DFT results

Formula, Symmetry, System, Theory, Remark, Result
zircon (ZrSiO4), -, arsenic-on-zirconium substitution (As(Zr)), r²SCAN, -, arsenic Bader net charge at a total defect charge of +1 2.76 e; arsenic Bader net charge at a total defect charge of -1 1.89 e
Pb2ZrTiO6, R3m, "As on Pb's site, on the 3a site with 9 O neighbours at a mean 2.77 Å", r²SCAN, -, arsenic Bader net charge at a total defect charge of +3 2.42 e; arsenic Bader net charge at a total defect charge of +1 1.80 e
alpha-Si3N4, P31c, "As on N's site, on the 6c site with 3 Si neighbours at a mean 1.73 Å", r²SCAN, "this charge state isn't settled; may be far off, from a poor partition", arsenic Bader net charge at a total defect charge of -4 -1.24 e
InAl7N8, Cm, "arsenic-on-nitrogen substitution (As(N)), ordered-alloy cell, site 2a, Al coordination number 4, mean interatomic distance to these Al atoms 1.94 Å", r²SCAN, -, arsenic Bader net charge at a total defect charge of +6 1.31 e; arsenic Bader net charge at a total defect charge of +1 -1.72 e; arsenic Bader net charge at a total defect charge of 0 -2.28 e
wurtzite InN, P63mc, interstitial As, r²SCAN, -, arsenic Bader net charge at a total defect charge of +3 1.20 e
zinc-blende GeSi, F-43m, interstitial arsenic (As(i)), r²SCAN, -, arsenic Bader net charge at a total defect charge of +1 -0.44 e; arsenic Bader net charge at a total defect charge of 0 -0.51 e; arsenic Bader net charge at a total defect charge of -1 -0.95 e
LiNbO3-type lithium tantalate, -, arsenic-on-oxygen substitution (As(O)), r²SCAN, -, arsenic Bader net charge at a total defect charge of +3 0.91 e; arsenic Bader net charge at a total defect charge of +1 -0.27 e; arsenic Bader net charge at a total defect charge of -1 -1.19 e
rutile (titania), -, interstitial arsenic (As(i)), r²SCAN, -, arsenic Bader net charge at a total defect charge of +5 2.89 e; arsenic Bader net charge at a total defect charge of +3 1.97 e; arsenic Bader net charge at a total defect charge of +1 1.26 e
t-zirconium dioxide, -, arsenic-on-zirconium substitution (As(Zr)), r²SCAN, -, arsenic Bader net charge at a total defect charge of +1 2.83 e; arsenic Bader net charge at a total defect charge of -1 1.84 e
α-gallium(III) oxide, R-3c, arsenic-on-oxygen substitution (As(O)), r²SCAN, -, arsenic Bader net charge at a total defect charge of +5 1.73 e; arsenic Bader net charge at a total defect charge of +4 1.22 e; arsenic Bader net charge at a total defect charge of +3 0.73 e; arsenic Bader net charge at a total defect charge of +1 -0.05 e; arsenic Bader net charge at a total defect charge of -1 -0.83 e
alpha-quartz germania, -, arsenic-on-oxygen substitution (As(O)), r²SCAN, -, arsenic Bader net charge at a total defect charge of +5 1.92 e; arsenic Bader net charge at a total defect charge of +3 1.53 e; arsenic Bader net charge at a total defect charge of +1 0.80 e; arsenic Bader net charge at a total defect charge of 0 -0.04 e; arsenic Bader net charge at a total defect charge of -1 -0.38 e
aluminum antimonide (AlSb), -, interstitial arsenic (As(i)), r2SCAN+rVV10, -, arsenic Bader net charge at a total defect charge of +1 -0.82 e; arsenic Bader net charge at a total defect charge of 0 -1.37 e; arsenic Bader net charge at a total defect charge of -1 -1.53 e